{"compound": "intermetallic FeRh₃Ga₂", "space_group": "No. 123", "method": "r2SCAN meta-GGA", "magnetic moment [μB per atom]": 0.73}
{"compound": "Ti3Mg2", "space_group": "R-3m", "method": "HSE06 hybrid DFT", "magnetic moment [μB per atom]": 0.49}
{"compound": "intermetallic CrFe₄Co", "space_group": "No. 216", "method": "r2SCAN+rVV10", "magnetic moment [μB per atom]": 2.55}
{"compound": "VCs₂I₃F", "space_group": "No. 71", "method": "DFT (PBEsol)", "magnetic moment [μB per atom]": 0.43}